crystal & case & functional & remark & result \\
\hline
amorphous Ga-Zn oxide (Ga:Zn = 2:1) & O atom (bonded to 2 Ga and 1 Zn; 1.71 Å from the defect) at interstitial H (charge -1; as a hydroxyl; nearest metals Ga at 2.5 Å, Zn at 2.5 Å, Zn at 2.5 Å, Zn at 2.6 Å and Ga at 2.7 Å) & LAK on r2SCAN geometries & such values missed their lab check; a learned potential made the glass; metals trap two of the electrons; includes a lasting rearrangement of the glass & ¹⁷O quadrupole coupling constant (C_Q) 4.27 MHz \\
amorphous In-Ga-Zn oxide (In:Ga:Zn = 2:1:3) & O atom (bonded to 2 Ga and 1 Zn; 2.43 Å from the defect) at an O vacancy (charge +2; the missing O was bonded to 3 In and 1 Ga; nearest metals In at 2.2 Å, In at 2.3 Å, In at 2.5 Å, Ga at 2.6 Å and Ga at 3.1 Å) & HSE06 on r2SCAN geometries & such values missed their lab check; a learned potential made the glass & ¹⁷O quadrupole coupling constant (C_Q) 4.78 MHz \\
non-crystalline In-Zn oxide of metal composition In:Zn = 1:3 & O atom (bonded to 2 In and 2 Zn; 3.48 Å from the defect) at an O vacancy (charge +2; the missing O was bonded to 2 In and 2 Zn; nearest metals In at 2.4 Å, In at 2.5 Å, Zn at 2.5 Å, Zn at 2.9 Å and Zn at 2.9 Å) & LAK on r2SCAN geometries & such values missed their lab check; a learned potential made the glass & ¹⁷O quadrupole coupling constant (C_Q) 4.66 MHz \\
amorphous multicomponent oxide with In, Ga and Zn cations in a mole ratio of 2:3:1 & O atom (bonded to 1 In, 2 Ga and 1 Zn; 3.61 Å from the defect) at interstitial H (charge -1; as a hydroxyl; nearest metals In at 2.3 Å, Ga at 2.5 Å, Ga at 2.6 Å, Ga at 2.7 Å and Zn at 3.0 Å) & r²SCAN & such values missed their lab check; a learned potential made the glass; metals trap two of the electrons, and in HSE06 such forms are almost never as stable as charge +1; includes a lasting rearrangement of the glass & ¹⁷O quadrupole coupling constant (C_Q) -2.57 MHz; EFG asymmetry parameter η 0.84 \\
amorphous multicomponent oxide with In, Ga and Zn cations in a mole ratio of 1:2:1 & O atom (bonded to 1 In, 1 Ga and 1 Zn at 1.88 to 2.14 Å), pristine structure from quench run 6 & LAK on r2SCAN geometries & such values missed their lab check; a learned potential made the glass & ¹⁷O quadrupole coupling constant (C_Q) 1.87 MHz \\
non-crystalline In-Ga oxide of metal composition In:Ga = 1:5 & O atom (bonded to 1 In and 2 Ga at 1.85 to 2.12 Å), pristine structure from quench run 6 & r2SCAN with semicore states & such values missed their lab check; a learned potential made the glass & ¹⁷O quadrupole coupling constant (C_Q) 5.58 MHz \\
amorphous In-Ga oxide (In:Ga = 1:2) & O atom (bonded to 3 Ga at 1.85 to 1.94 Å), defect-free, quenched sample 7 & LAK on r2SCAN geometries & such values missed their lab check; a learned potential made the glass & ¹⁷O quadrupole coupling constant (C_Q) 5.83 MHz \\
amorphous In-Zn oxide (In:Zn = 5:1) & O atom (bonded to 3 In; 3.29 Å from the defect) at two interstitial H from a split H2 (charge 0; as one H on metal and a hydroxyl; the metals nearest to either H are In at 1.8 Å, Zn at 2.3 Å, In at 2.6 Å, In at 2.8 Å and In at 3.2 Å) & HSE06 on r2SCAN geometries & such values missed their lab check; a learned potential made the glass; the sign means little, as η is near 1 & ¹⁷O quadrupole coupling constant (C_Q) 5.48 MHz \\
amorphous multicomponent oxide with In, Ga and Zn cations in a mole ratio of 5:1:6 & O atom (bonded to 1 In and 3 Zn; 2.61 Å from the defect) at an O vacancy holding two H (charge 0; as two H on metals; the missing O was bonded to 1 In and 2 Zn; nearest metals Zn at 1.9 Å, In at 2.1 Å, Zn at 2.1 Å, Zn at 2.8 Å and Zn at 3.0 Å) & r²SCAN & such values missed their lab check; a learned potential made the glass; includes a lasting rearrangement of the glass & ¹⁷O quadrupole coupling constant (C_Q) -1.86 MHz; EFG asymmetry parameter η 0.58 \\
amorphous multicomponent oxide with In, Ga and Zn cations in a mole ratio of 2:1:1 & O atom (bonded to 1 In and 2 Ga; 2.79 Å from the defect) at an O vacancy with one H 2.6 Å away (charge -1; as H on metal; the missing O was bonded to 1 In, 1 Ga and 2 Zn; the metals nearest to the vacant site are Ga at 1.6 Å, In at 1.7 Å, Zn at 2.2 Å, Zn at 2.3 Å and Zn at 3.6 Å) & r²SCAN & such values missed their lab check; a learned potential made the glass; metals trap two of the electrons, and in HSE06 such forms are almost never as stable as charge +1 & ¹⁷O quadrupole coupling constant (C_Q) 3.91 MHz; EFG asymmetry parameter η 0.87 \\
non-crystalline In-Ga oxide of metal composition In:Ga = 1:1 & O atom (bonded to 2 In and 2 Ga; 3.31 Å from the defect) at interstitial H (charge -1; as a hydroxyl; nearest metals In at 2.4 Å, Ga at 2.4 Å, Ga at 2.5 Å, Ga at 2.8 Å and Ga at 3.1 Å) & LAK on r2SCAN geometries & such values missed their lab check; a learned potential made the glass; it may ionize in a larger cell; metals trap two of the electrons, and in HSE06 such forms are almost never as stable as charge +1 & ¹⁷O quadrupole coupling constant (C_Q) -2.23 MHz \\
non-crystalline In-Zn oxide of metal composition In:Zn = 1:5 & O atom (bonded to 1 In and 3 Zn; 2.56 Å from the defect) at interstitial H (charge -1; as H on metal; nearest metals Zn at 1.7 Å, Zn at 1.7 Å, Zn at 2.6 Å, In at 2.6 Å and In at 3.3 Å) & LAK on r2SCAN geometries & such values missed their lab check; a learned potential made the glass; usually not the lowest form at this charge; the sign means little, as η is near 1 & ¹⁷O quadrupole coupling constant (C_Q) -3.68 MHz \\
non-crystalline Ga-Zn oxide of metal composition Ga:Zn = 5:1 & O atom (bonded to 2 Ga and 1 Zn; 2.58 Å from the defect) at an O vacancy holding two H (charge +2; as one H on metal and a hydroxyl; the missing O was bonded to 3 Ga; nearest metals Ga at 1.8 Å, Ga at 2.0 Å, Ga at 2.2 Å, Ga at 3.1 Å and Zn at 3.6 Å) & HSE06 on r2SCAN geometries & such values missed their lab check; a learned potential made the glass & ¹⁷O quadrupole coupling constant (C_Q) 5.52 MHz \\
In$_{2}$O$_{3}$ in the amorphous phase & O atom (bonded to 4 In at 2.07 to 2.41 Å), pristine structure from quench run 7 & LAK on r2SCAN geometries & such values missed their lab check; a learned potential made the glass & ¹⁷O quadrupole coupling constant (C_Q) -2.81 MHz \\
non-crystalline In-Ga oxide of metal composition In:Ga = 2:1 & O atom (bonded to 3 In and 1 Ga; 3.22 Å from the defect) at an O vacancy (charge 0; the missing O was bonded to 2 In and 2 Ga; nearest metals In at 1.8 Å, Ga at 1.8 Å, In at 2.1 Å, Ga at 2.3 Å and Ga at 3.7 Å) & LAK on r2SCAN geometries & such values missed their lab check; a learned potential made the glass & ¹⁷O quadrupole coupling constant (C_Q) 2.08 MHz \\
non-crystalline In-Zn oxide of metal composition In:Zn = 2:1 & O atom (bonded to 3 In and 1 Zn; 3.20 Å from the defect) at an O vacancy holding two H (charge 0; as two H on metals; the missing O was bonded to 4 In; nearest metals In at 1.7 Å, In at 2.4 Å, In at 2.4 Å, In at 2.8 Å and Zn at 3.7 Å) & r²SCAN & such values missed their lab check; a learned potential made the glass; includes a lasting rearrangement of the glass & ¹⁷O quadrupole coupling constant (C_Q) 1.65 MHz; EFG asymmetry parameter η 0.52 \\
amorphous multicomponent oxide with In, Ga and Zn cations in a mole ratio of 1:4:1 & O atom (bonded to 2 Ga and 1 Zn; 3.21 Å from the defect) at interstitial H (charge -1; as a hydroxyl; nearest metals Ga at 2.4 Å, Ga at 2.5 Å, In at 2.5 Å, Ga at 3.3 Å and Ga at 3.5 Å) & r²SCAN & such values missed their lab check; a learned potential made the glass; the structure isn't a minimum in HSE06; metals trap two of the electrons, and in HSE06 such forms are almost never as stable as charge +1; includes a lasting rearrangement of the glass & ¹⁷O quadrupole coupling constant (C_Q) 2.96 MHz; EFG asymmetry parameter η 0.36 \\
amorphous multicomponent oxide with In, Ga and Zn cations in a mole ratio of 3:1:1 & O atom (bonded to 3 In and 1 Zn; 2.58 Å from the defect) at an O vacancy (charge +2; the missing O was bonded to 2 In, 1 Ga and 1 Zn; nearest metals Zn at 2.3 Å, In at 2.5 Å, In at 2.7 Å, Ga at 2.9 Å and In at 3.1 Å) & LAK on r2SCAN geometries & such values missed their lab check; a learned potential made the glass & ¹⁷O quadrupole coupling constant (C_Q) 3.36 MHz \\
non-crystalline In-Zn oxide of metal composition In:Zn = 1:1 & O atom (bonded to 3 In and 1 Zn; to 3 In without the defect; 3.61 Å from the defect) at interstitial H (charge -1; as a hydroxyl; nearest metals Zn at 2.6 Å, Zn at 2.6 Å, In at 2.7 Å, In at 2.7 Å and Zn at 3.0 Å) & HSE06 on r2SCAN geometries & such values missed their lab check; a learned potential made the glass; it may ionize in a larger cell; metals trap two of the electrons, and in HSE06 such forms are almost never as stable as charge +1; includes a lasting rearrangement of the glass & ¹⁷O quadrupole coupling constant (C_Q) 5.43 MHz \\
amorphous In-Zn oxide (In:Zn = 1:2) & O atom (bonded to 1 In and 3 Zn; 3.89 Å from the defect) at interstitial H (charge +1; as a hydroxyl; nearest metals Zn at 2.3 Å, Zn at 2.4 Å, In at 2.5 Å, Zn at 2.5 Å and Zn at 2.6 Å) & LAK on r2SCAN geometries & such values missed their lab check; a learned potential made the glass & ¹⁷O quadrupole coupling constant (C_Q) -3.00 MHz \\
amorphous In-Ga-Zn oxide (In:Ga:Zn = 1:3:2) & O atom (bonded to 1 In, 2 Ga and 1 Zn; 3.83 Å from the defect) at an O vacancy with one H 3.9 Å away (charge -1; as H on metal; the missing O was bonded to 1 Ga and 3 Zn; the metals nearest to the vacant site are Ga at 1.6 Å, Zn at 1.6 Å, Ga at 2.0 Å, Ga at 3.2 Å and Ga at 3.3 Å) & LAK on r2SCAN geometries & such values missed their lab check; a learned potential made the glass; it may ionize in a larger cell; metals trap two of the electrons, and in HSE06 such forms are almost never as stable as charge +1 & ¹⁷O quadrupole coupling constant (C_Q) 3.52 MHz \\
amorphous multicomponent oxide with In, Ga and Zn cations in a mole ratio of 2:1:2 & O atom (bonded to 1 In, 1 Ga and 1 Zn at 1.86 to 2.07 Å), pristine structure from quench run 6 & LAK on r2SCAN geometries & such values missed their lab check; a learned potential made the glass & ¹⁷O quadrupole coupling constant (C_Q) 5.34 MHz \\
amorphous Ga-Zn oxide (Ga:Zn = 1:5) & O atom (bonded to 4 Zn; 2.99 Å from the defect) at an O vacancy with one H 2.1 Å away (charge -1; as H on metal; the missing O was bonded to 1 Ga and 2 Zn; the metals nearest to the vacant site are Ga at 1.4 Å, Zn at 1.7 Å, Zn at 1.7 Å, Zn at 2.9 Å and Ga at 3.2 Å) & LAK on r2SCAN geometries & such values missed their lab check; a learned potential made the glass; metals trap two of the electrons, and in HSE06 such forms are almost never as stable as charge +1 & ¹⁷O quadrupole coupling constant (C_Q) -1.66 MHz \\
amorphous Ga2O3 & O atom (bonded to 4 Ga; 3.93 Å from the defect) at an O vacancy (charge +2; the missing O was bonded to 3 Ga; nearest metals Ga at 2.1 Å, Ga at 2.1 Å, Ga at 2.2 Å, Ga at 3.1 Å and Ga at 3.1 Å) & HSE06 on r2SCAN geometries & such values missed their lab check; a learned potential made the glass & ¹⁷O quadrupole coupling constant (C_Q) 2.11 MHz \\